| formula | system | method | remark | VBO vs. wurtzite phase, anion-site alignment [eV] | conduction band minimum relative to that of the wurtzite phase, anion-aligned [eV] |
|---|---|---|---|---|---|
| B1-phase AlN with Mg occupying 12.5% and Hf occupying 12.5% of cation sites | fully relaxed, single Al36Mg6Hf6N48 SQS | HSE06 on r2SCAN+rVV10 geometries | not checked against measurements | 0.72 | -0.89 |